{"compound": "amorphous multicomponent oxide with In, Ga and Zn cations in a mole ratio of 2:1:1", "system": "O atom (neighbours In at 2.05 Å (which has 5 O), In at 2.09 Å (6 O), In at 2.19 Å (6 O); 2.94 Å from the defect) at an O vacancy (charge 0; the missing O was bonded to 1 In, 2 Ga and 1 Zn; nearest metals Ga at 1.6 Å, Ga at 1.6 Å, In at 2.2 Å, Zn at 2.4 Å and In at 3.7 Å)", "method": "LAK with a full core hole on r2SCAN geometries", "remark": "such values missed their lab check; a learned potential made the glass", "oxygen K-edge absorption threshold shift ΔE relative to the same atom in the absence of the defect [eV]": -0.53, "O K-edge absorption centroid shift relative to the same atom without the defect [eV]": 0.08}